Calculated properties

DFT (r2SCAN) predicts that PtNi7 (P-6m2) (-2.4% biaxial strain in the (0001) plane) has a DOS near E_F (about ±0.2 eV) of 1.301 states/eV per atom, a spin polarization near E_F of -77.24 %, a maximum local spin moment of 0.792 μB, an E_strained − E_unstrained of 17.37 meV/atom and a mean in-plane stress σ_∥ (positive = tensile) of -11.54 GPa.

DFT (LDA) predicts that MnVSe3 (P21/m) (+2.25% biaxial strain in the (001) plane) has a DOS near E_F (about ±0.2 eV) of 0.757 states/eV per atom and a maximum local spin moment of 3.353 μB.

DFT-PBEsol predicts that SbNiF6 (R-3) (at 3 GPa) has a DOS near E_F (about ±0.2 eV) of 0.316 states/eV per atom, a spin polarization near E_F of -70.94 % and a maximum local spin moment of 1.456 μB.

DFT-PBEsol gives In2NiPd6 (C2/m, No. 12) a DOS near E_F (about ±0.2 eV) of 0.601 states/eV per atom.

vdW-DF3-opt1 gives Ca6In2O (Fm-3m) a DOS near E_F (about ±0.2 eV) of 1.081 states/eV per atom.

DFT-PBEsol predicts that La4Ag3Au (P4/mmm) has a DOS near E_F (about ±0.2 eV) of 1.079 states/eV per atom.

hybrid DFT (HSE06) predicts that RePd5 (Cmmm) has a DOS near E_F (about ±0.2 eV) of 0.620 states/eV per atom.

hybrid DFT (HSE06) gives Ti5Nb4Al (P4/mmm) (remark: doubtful: it relaxed to a cell whose proportions differ from the given one's by over 8%) a DOS near E_F (about ±0.2 eV) of 0.912 states/eV per atom.

rMS-RPBEl predicts that InCuPd2 (P4/mmm, No. 123) has a DOS near E_F (about ±0.2 eV) of 0.211 states/eV per atom and an average Fermi velocity of 6.283 10⁵ m/s.

DFT (LDA) predicts that FePt (Pm-3m) (remark: not the ground state) has a DOS near E_F (about ±0.2 eV) of 1.566 states/eV per atom, an average Fermi velocity of 2.890 10⁵ m/s, a spin polarization near E_F of -82.42 % and a maximum local spin moment of 3.031 μB. When FePt (CuAuI type, P4/mmm) is measured, the ordered moment is 2.8 μB (for Fe, 300 K, atomically ordered).

DFT-PBEsol predicts that Zn2Mg2CaSrGe4 (C222, No. 21) (+2% uniaxial deformation along [001]) has a DOS near E_F (about ±0.2 eV) of 0.330 states/eV per atom, an E_strained − E_unstrained of 1.331 meV/atom and a tension-positive uniaxial stress of 1.181 GPa.

DFT-PBEsol gives MnLi4Te4 (I-42m, No. 121) a DOS near E_F (about ±0.2 eV) of 0.374 states/eV per atom, a spin polarization near E_F of 99.99 %, a c11 of 25.47 GPa, a c12 of 27.34 GPa, a c13 of 15.26 GPa and a c33 of 16.31 GPa.

MS0 predicts that CrS (P63/mmc, No. 194) (using the CrSe cell parameters) has a DOS near E_F (about ±0.2 eV) of 0.456 states/eV per atom, a spin polarization near E_F of 100 % and a maximum local spin moment of 3.860 μB. Measurements on unstrained CrS (C2/c) find an ordered moment of 3.4 μB (for Cr, 77 K).

r²SCAN+rVV10 predicts that Fe2NbZr3 (P4/mmm, No. 123) (using the Ti3NbFe2 cell parameters) has a DOS near E_F (about ±0.2 eV) of 0.524 states/eV per atom.

HSE12 predicts that face-centered tetragonal In (+3% uniaxial deformation along [001]) has a DOS near E_F (about ±0.2 eV) of 0.363 states/eV per atom and an average Fermi velocity of 18.47 10⁵ m/s.

rMS-RPBEl predicts that Ag5Pd4 (Immm, No. 71) ((100) biaxial strain, ε = +3%) has a DOS near E_F (about ±0.2 eV) of 0.511 states/eV per atom.

TASK predicts that CoLaH5 (Immm, No. 71) (under 8 GPa) has a DOS near E_F (about ±0.2 eV) of 0.081 states/eV per atom.

TASK gives CoPtFe5Mn (Amm2, No. 38) (under 2.5 GPa) a DOS near E_F (about ±0.2 eV) of 0.459 states/eV per atom, a spin polarization near E_F of -47.91 % and a maximum local spin moment of 3.558 μB.

DFT-PBEsol predicts that Pb3Hg2Te5 (R-3m) has a DOS near E_F (about ±0.2 eV) of 0.242 states/eV per atom.

HSE06+D3(BJ) predicts that TaSn2S3Se3 (P3m1) (on the lattice of TaPt2S3Se3) has a DOS near E_F (about ±0.2 eV) of 0.165 states/eV per atom.

DFT-PBEsol predicts that Ni2VAl (Fm-3m) has a DOS near E_F (about ±0.2 eV) of 0.963 states/eV per atom and an average Fermi velocity of 2.316 10⁵ m/s.

SCAN predicts that LaCrRh6 (P4/mmm) has a DOS near E_F (about ±0.2 eV) of 0.890 states/eV per atom.

DFT (LDA) predicts that Pd (Fm-3m) has a DOS near E_F (about ±0.2 eV) of 2.207 states/eV per atom and an average Fermi velocity of 3.006 10⁵ m/s.

DFT-PBEsol gives AlGa3NAs3 (R3m, No. 160) a DOS near E_F (about ±0.2 eV) of 0.080 states/eV per atom.